DFT results

CsRb(SH)(SeH) (P2/c, monoclinic) was studied in r2SCAN+rVV10, where its K0 equals 18 GPa.
Ni3Al2Te2 (R-3m, rhombohedral) was studied in PBEsol, where its K0 equals 59 GPa.
Within r2SCAN, Al2(NH)(NH2)N (P21, monoclinic) is found to have a K0 of 49 GPa.
Within r2SCAN, NiPd4 (I4/mmm) is found to have a K0 of 184 GPa.